Formula & Case & Method & Remark & Transition level above valence band of Si0.5Ge0.5 (+1/0) [eV] \\
\hline
H interstitial near the interface of SiO$_{2}$ and Si$_{0.5}$Ge$_{0.5}$(001) strained to Si & d = 0.6 Å from interface 1 into a-SiO$_{2}$, bonding: 1 Si (q = +1), 1 Si (q = -1) & HISS & one site in one model; includes a wider rearrangement of the stack; its rebonding leaves an atom further out short of a bond; the same calculation in HSE06 missed its lab check & 0.56 \\